Computed values

[DFT-PBEsol] TiMoN2 (P6_3/mmc, no. 194), at 4 GPa: density of states within about 0.2 eV of the Fermi level = 0.585 states/eV per atom
[DFT-PBEsol] Si4CGe3 (Amm2), -0.8% uniaxial strain along [010] (remark: doubtful): density of states within about 0.2 eV of the Fermi level = 0.134 states/eV per atom